Simulation summary

## Ba2ScTaO6 (P4/mmm, #123)
DFT (PBE) results
remark: doubtful
CBM effective mass: 0.45 m0

## CoRu3GeSi3 (Pm, #6)
r2SCAN meta-GGA results
remark: doubtful: it includes the strain energy of another functional's geometry
E_f: -0.43 eV atom⁻¹